Computed values

r2SCAN+rVV10 run on hydroxylated α-cristobalite SiO2(101) (single silanols, 4.9 OH/nm²), band of the torsion of OH bonded to Si (mixed with the motion of the slab's own bonds; the highest in wavenumber of 3 such; one mode per cell) at the reacting site after the step Si-O-H* + HfCl4 → Si-O-HfCl3* + HCl (earlier: SiCl4 binds at O-H and loses Cl as HCl, then H2O replaces the grafted group's Cl with OH, releasing HCl (three times)), 1.6 nm² cell (remark: such values missed their lab check in r2SCAN+rVV10; the product may have lower forms; less sure, as it couples to atoms that were held) finished: band position (harmonic approximation) = 776 cm^-1